{"formula": "GaLa4N2", "sg": "Cmcm", "xc": "r2SCAN", "electrons per atom (filled shells, La 5d)": 1.8, "band centre from the Fermi level (filled shells, La 5d) [eV]": -1.86, "electrons per atom (filled shells, La 4f)": 0.2, "band centre from the Fermi level (filled shells, La 4f) [eV]": -1.88, "electrons per atom (filled shells, Ga 4s)": 1.2, "band centre from the Fermi level (filled shells, Ga 4s) [eV]": -5.69}
{"formula": "SrB2O4", "sg": "Cccm", "xc": "r2SCAN", "electrons per atom (filled shells, B 2p)": 1.0, "band centre from the valence band top (filled shells, B 2p) [eV]": -4.73, "electrons per atom (filled shells, O 2p)": 5.0, "band centre from the valence band top (filled shells, O 2p) [eV]": -2.74}
{"formula": "Y2Ba2O5", "sg": "C2/m", "xc": "r2SCAN", "electrons per atom (filled shells, Ba 5p)": 5.9, "band centre from the valence band top (filled shells, Ba 5p) [eV]": -10.91, "electrons per atom (filled shells, Y 4d)": 1.3, "band centre from the valence band top (filled shells, Y 4d) [eV]": -2.01, "electrons per atom (filled shells, O 2p)": 5.1, "band centre from the valence band top (filled shells, O 2p) [eV]": -1.42}
{"formula": "InBaSi", "sg": "Imma", "xc": "r2SCAN", "electrons per atom (filled shells, Ba 5p)": 6.0, "band centre from the Fermi level (filled shells, Ba 5p) [eV]": -13.80, "electrons per atom (filled shells, In 5s)": 1.3, "band centre from the Fermi level (filled shells, In 5s) [eV]": -5.65, "electrons per atom (filled shells, In 5p)": 2.4, "band centre from the Fermi level (filled shells, In 5p) [eV]": -2.41}
{"formula": "PtN2S2", "sg": "C2/m", "xc": "r2SCAN+rVV10", "electrons per atom (filled shells, Pt 5d)": 8.2, "band centre from the valence band top (filled shells, Pt 5d) [eV]": -3.53, "electrons per atom (filled shells, N 2p)": 3.0, "band centre from the valence band top (filled shells, N 2p) [eV]": -5.69, "electrons per atom (filled shells, S 3p)": 4.3, "band centre from the valence band top (filled shells, S 3p) [eV]": -2.76}
{"formula": "Bi2Pt5", "sg": "C2/c", "xc": "r2SCAN", "electrons per atom (filled shells, Pt 5d)": 9.0, "band centre from the Fermi level (filled shells, Pt 5d) [eV]": -3.13, "electrons per atom (filled shells, Bi 6s)": 1.8, "band centre from the Fermi level (filled shells, Bi 6s) [eV]": -11.27, "electrons per atom (filled shells, Bi 6p)": 3.0, "band centre from the Fermi level (filled shells, Bi 6p) [eV]": -4.09}
{"formula": "K3Na2LiTeO6", "sg": "Cc", "xc": "r2SCAN", "electrons per atom (filled shells, O 2p)": 5.2, "band centre from the valence band top (filled shells, O 2p) [eV]": -1.53}
{"formula": "AuNb2Ta8", "sg": "C2/m", "xc": "r2SCAN", "electrons per atom (filled shells, Ta 5d)": 4.0, "band centre from the Fermi level (filled shells, Ta 5d) [eV]": -1.87, "electrons per atom (filled shells, Nb 4d)": 4.3, "band centre from the Fermi level (filled shells, Nb 4d) [eV]": -1.84, "electrons per atom (filled shells, Au 5d)": 9.4, "band centre from the Fermi level (filled shells, Au 5d) [eV]": -5.75}
{"formula": "Mn15CrO32", "sg": "C2/m", "xc": "r2SCAN+U", "electrons per atom (filled shells, Mn 3d)": 4.8, "band centre from the valence band top (filled shells, Mn 3d) [eV]": -3.96, "electrons per atom (filled shells, Cr 3d)": 3.9, "band centre from the valence band top (filled shells, Cr 3d) [eV]": -2.76, "electrons per atom (filled shells, O 2p)": 4.8, "band centre from the valence band top (filled shells, O 2p) [eV]": -2.94}
{"formula": "Gd2OSeF2", "sg": "P63/m", "xc": "r2SCAN", "electrons per atom (filled shells, Se 4p)": 4.7, "band centre from the valence band top (filled shells, Se 4p) [eV]": -1.20, "electrons per atom (filled shells, F 2p)": 5.5, "band centre from the valence band top (filled shells, F 2p) [eV]": -5.48}
{"formula": "PtRhMnHf", "sg": "I-4m2", "xc": "r2SCAN", "electrons per atom (filled shells, Hf 5d)": 3.0, "band centre from the Fermi level (filled shells, Hf 5d) [eV]": -3.53, "electrons per atom (filled shells, Mn 3d)": 5.4, "band centre from the Fermi level (filled shells, Mn 3d) [eV]": -3.48, "electrons per atom (filled shells, Rh 4d)": 8.4, "band centre from the Fermi level (filled shells, Rh 4d) [eV]": -2.89}
{"formula": "Rh4Ni2Hf2C", "sg": "I4/mmm", "xc": "r2SCAN", "electrons per atom (filled shells, C 2p)": 3.2, "band centre from the Fermi level (filled shells, C 2p) [eV]": -6.61}